Calculated properties

crystal  symmetry  case  theory  radial distance R of the 3 nearest C atoms from Pd [Å]  Pd–C bond-stretching force constant (3 nearest C neighbours) [eV/Å²]  interatomic distance r(Pd–C) to the 4th closest C atom [Å]  bond-stretching force constant k between Pd and its 4th closest C atom [eV/Å²]
4H-SiC  P63mc  Pd on Si's site, 4H polytype, hexagonal (h) Si site, charge -1, 3 unpaired electrons  r2SCAN meta-GGA  2.08  7.6  2.10  7.3